DFT results

## oxidation of the Si-H bond in the SiGe cluster model SiH(GeH3)(OH)-H by aqueous peracetic acid, 3 extra explicit H2O, [etchant] = 1 M, multistep oxidation pathway
ωB97M-V/SMD//B3LYP-D4 results
remark: this method missed its lab check
electronic energy change from the isolated reactants to the product complex: -496.5 kJ/mol

## aqueous reaction in which F⁻ breaks the Ge-Ge bond of the Ge model cluster Ge(OH)F2-GeH3, with 3 extra explicit water molecules and 1 M etchant, via an associative route
ωB97M-V/SMD//B3LYP-D4 results
remark: this method missed its lab check
electronic energy change from the isolated reactants to the product complex: -75.5 kJ/mol

## the aqueous cleavage of the B-O bond of B(OH)2-OSi(OH)3 (a cluster model of borosilicate glass) by HF, no further explicit waters, etchant at 1 mol/L, associative path
ωB97M-V/SMD//B3LYP-D4 results
remark: this method missed its lab check
electronic energy change from the isolated reactants to the product complex: -44.8 kJ/mol

## Ge–Ge bond breaking in GeH(OH)2–GeH3 by neutral HF accompanied by H3O⁺ in aqueous medium, a molecular model of germanium, associative reaction path, 1 M etchant as a preformed complex, 3 added explicit waters
ωB97M-V/SMD//B3LYP-D4 results
remark: this method missed its lab check
electronic energy change from the isolated reactants to the product complex: -60.1 kJ/mol

## the aqueous cleavage of the Si-O bond of Si(CH3)F2-OSiH3 (a cluster model of a low-k organosilicate) by water (helped by H3PO4), 3 further explicit waters, etchant at 1 mol/L, associative path
ωB97M-V/SMD//B3LYP-D4 results
remark: this method missed its lab check
electronic energy change from the isolated reactants to the product complex: -21.2 kJ/mol

## aqueous-phase H3PO4 attack cleaving the Ge–N linkage of the GeF3-NH2 cluster representing an oxidized germanium nitride surface, with 3 extra explicit water molecules and 1 M etchant, via an associative route
ωB97M-V/SMD//B3LYP-D4 results
remark: this method missed its lab check
electronic energy change from the isolated reactants to the product complex: -152.5 kJ/mol